TASK run on interstitial Si near the interface of SiO2 on Si(001) (model 3), 5.4 Å into the Si from interface 1, bonded to 4 Si at charge +2, bonded to 4 Si at charge -1 (remark: one site in one model; shallow levels aren't counted; the defect moves or rebonds away from this site; its depth differs with its charge) finished: stable charge with the Fermi level at the VBM of Si = 2 e, stable charge with the Fermi level at the CBM of Si = 0.00 e
r²SCAN run on V_Si near the interface of HfO2/SiO2 on Si(110), 4.4 Å into the Si from interface 4, the lower (110) face of Si against SiO2, at a site bonded to 4 Si (remark: one site in one model; shallow levels aren't counted; a nearby site is lower; a lower state of another sort isn't counted; a broken-symmetry spin state) finished: stable charge with the Fermi level at the VBM of Si = 0.00 e, stable charge with the Fermi level at the CBM of Si = -1 e
TASK run on V_Si near the Si3N4/Si(001) interface, depth 5.4 Å in Si (interface 1), site coordinated by 4 Si (remark: one site in one model; shallow levels aren't counted) finished: stable charge with the Fermi level at the VBM of Si = 0.00 e, stable charge with the Fermi level at the CBM of Si = -2 e